r2SCAN with HSE06 band edges predicts that F vacancy in rutile ZnF2 (P42/mnm) has a ZPL (h⁺ capture at q = -1) of 4.48 eV, a Franck–Condon relaxation energy on hole trapping by the -1 charge state of 1.93 eV, a mean phonon energy E$_{ph}$ for capture of a hole by the -1 charge state of 36 meV, a lower bound on the Huang–Rhys factor S for hole capture in charge state -1 of 53.3, a classical NMP hole-capture barrier (initial charge state -1) of 0.84 eV and a peak emission energy E$_{em}$ for hole capture at charge -1 (if radiative) of 2.55 eV. r2SCAN+U predicts that the (110) surface of Mn2Sc2O7 (Fd-3m) (ending in half a plane of O over half a plane of MnSc, half a plane of O and MnScO3) has an offset of occupied surface levels above the VB edge of 0.45 eV, an unoccupied surface-state depth (E$_{c}$ − E$_{ss}$) of 0.33 eV and a tensile surface stress τ averaged over in-plane directions of 2.1 N/m.